Computed values

| Compound | System | Functional | Remark | Result |
|---|---|---|---|---|
| S impurity at the Sigma 3 (112) symmetric tilt boundary about [11̄0] in bcc Mo | one impurity atom per 0.73 nm² | GGA-PBEsol | only its sign in r2SCAN was checked against measurements | Δ(2γ_int) per solute atom in the Rice-Wang model, solute at its most stable site on either fracture surface (negative = embrittling) -3.33 eV |
| interstitial F atom at the coincidence interface formed by the Al₃Sc(111) and Ru(0001) surfaces | area per solute 0.87 nm², surface cell ratio 3:13, relative rotation 16.1°, residual Ru strain 2.7% / 2.7% | GGA-PBEsol | the same calculation in r2SCAN missed its lab check; an idealized interface, with no sites tried inside the Ru; the conductor would break within itself first | Rice-Wang embrittlement energy per solute atom, signed negative for embrittlers and positive for cohesion enhancers, solute ending up on the Ru fracture surface -0.38 eV |
| interfacial Mn in the Ru(0001)/N-TiN(111) coincidence interface (N-terminated TiN) | solute coverage 1 atom per 1.01 nm², 16:13 coincidence cell, 13.9° rotation, TiN strained 0.3% and 0.3% | RPBE | the same calculation in r2SCAN missed its lab check; an idealized interface, with no sites tried inside the TiN | Rice-Wang change in work of separation per solute atom, solute on the TiN fracture surface (negative if embrittling) -0.14 eV |
| interstitial N at the B20 CoSi(001)/Ti-terminated TiN(111) interface | solute coverage 1 atom per 1.15 nm², 6:15 coincidence cell, 0° rotation, TiN strained 1.5% and -2.4% | GGA-PBEsol | the same calculation in r2SCAN missed its lab check; an idealized interface, with no sites tried inside the TiN; the interface was relaxed in a higher electronic state; the conductor would break within itself first | Rice-Wang change in work of separation per solute atom, solute on the TiN fracture surface (negative if embrittling) -1.74 eV |
| Tl at the Σ9 (221)[1-10] symmetric tilt grain boundary in fcc Au | one solute atom per 0.77 nm² | RPBE | only its sign in r2SCAN was checked against measurements | Δ(2γ_int) per solute atom in the Rice-Wang model, solute at its most stable site on either fracture surface (negative = embrittling) -0.83 eV |
| B-segregated Rh(111)/wz-AlN(0001̄) coincidence interface, N-terminated | solute coverage 1 atom per 0.75 nm², 4:3 coincidence cell, 30° rotation, AlN strained -0.1% and -0.1% | RPBE | the same calculation in r2SCAN missed its lab check; an idealized interface, with no sites tried inside the AlN; includes a transfer of charge that parted faces wouldn't have | Rice-Wang change in work of separation per solute atom, solute on the AlN fracture surface (negative if embrittling) -2.78 eV |
| S substituting for Ni at the coincidence interface of NiAl(110) with two sheets of graphene | 1 solute per 1.04 nm², 9:20 surface-cell coincidence, twist 30°, graphene strain 0.8% and -1.2% | r²SCAN+rVV10 | the same calculation in r2SCAN missed its lab check; an idealized interface, with no sites tried inside the graphene | Rice-Wang change in work of separation per solute atom, solute on the NiAl fracture surface (negative if embrittling) -0.41 eV; solute effect on work of separation, ΔW_sep per unit area, solute on the NiAl cleavage surface -0.06 J/m2 |
| substitutional S on the Ru site at the RuAl(110)/Ti(0001) coincidence interface | area per solute 1.26 nm², surface cell ratio 10:18, relative rotation 5.3°, residual Ti strain -2.2% / -4.2% | RPBE | the same calculation in r2SCAN missed its lab check; an idealized interface, with no sites tried inside the Ti; the conductor would break within itself first | Rice-Wang change in work of separation per solute atom, solute on the RuAl fracture surface (negative if embrittling) -1.58 eV |
| Cl substituting for Al at the Σ3 (111)[1-10] symmetric tilt grain boundary in CsCl-type NiAl | one solute atom per 0.57 nm² | r²SCAN | not checked against measurements | change in ideal work of separation per segregant atom, Rice-Wang thermodynamic model, segregant remaining at its as-fractured site (negative if embrittling) -3.68 eV; W_sep(segregated) − W_sep(clean), as-cleaved solute position -1.04 J/m2; free-surface segregation energy ΔE_seg^FS in NiAl, relative to the solute on a substitutional bulk site, with the solute where cleavage leaves it (negative = segregation favored) -4.69 eV |
| silicon substituting for aluminum at the Σ5 (310)[001] symmetric tilt grain boundary in θ-CuAl₂ | one impurity atom per 0.91 nm² | r²SCAN | not checked against measurements | Δ(2γ_int) per solute atom in the Rice-Wang model, solute at its most stable site on either fracture surface (negative = embrittling) -0.26 eV; change in work of separation per area, solute in the most favourable surface site on either side of the fracture -0.05 J/m2; energy to transfer the solute from a substitutional site in bulk CuAl₂ to its most stable site on either fracture surface -0.48 eV |
| C on the Si site at the (111) twin boundary in MnP-type NiSi | one impurity atom per 1.14 nm² | RPBE | not checked against measurements; the cut leaves faces that lie above the crystal's plain ones | change in ideal work of separation per segregant atom, Rice-Wang thermodynamic model, segregant remaining at its as-fractured site (negative if embrittling) -0.08 eV |
| W-doped (101̄3)[12̄10] symmetric tilt GB in hcp Ru | one impurity atom per 0.67 nm² | GGA-PBEsol | only its sign in r2SCAN was checked against measurements | change in ideal work of separation per segregant atom, Rice-Wang thermodynamic model, segregant remaining at its as-fractured site (negative if embrittling) 0.54 eV |
| Cl segregant at the Al-terminated Ir(111)/α-Al₂O₃(0001) coincidence interface | solute coverage 1 atom per 0.77 nm², 3:1 coincidence cell, 30° rotation, Al₂O₃ strained -1.1% and -1.1% | RPBE | the same calculation in r2SCAN missed its lab check; an idealized interface, with no sites tried inside the Al2O3; the cell's two interfaces act on each other across the thin layer | Rice-Wang embrittlement energy per solute atom, signed negative for embrittlers and positive for cohesion enhancers, solute ending up on the Ir fracture surface -3.82 eV |
| F impurity at the Sigma 3 (112) symmetric tilt boundary about [11̄0] in bcc W | one impurity atom per 0.74 nm² | GGA-PBEsol | only its sign in r2SCAN was checked against measurements | Δ(2γ_int) per solute atom in the Rice-Wang model, solute at its most stable site on either fracture surface (negative = embrittling) -5.91 eV |
| interstitial B solute at the [001] Σ5 (210) symmetric tilt grain boundary in L1₂-structured Al₃Sc | one impurity atom per 1.12 nm² | GGA-PBEsol | not checked against measurements | change in ideal work of separation per segregant atom, Rice-Wang thermodynamic model, segregant remaining at its as-fractured site (negative if embrittling) 0.31 eV |
| interstitial O at the NiAl(110)/Si-terminated 3C-SiC(111) interface | solute coverage 1 atom per 1.16 nm², 10:14 coincidence cell, 10.9° rotation, SiC strained 1.4% and -0.6% | r²SCAN | this method missed its lab check; an idealized interface, with no sites tried inside the SiC | Rice-Wang change in work of separation per solute atom, solute on the NiAl fracture surface (negative if embrittling) 0.75 eV; solute effect on work of separation, ΔW_sep per unit area, solute on the NiAl cleavage surface 0.10 J/m2 |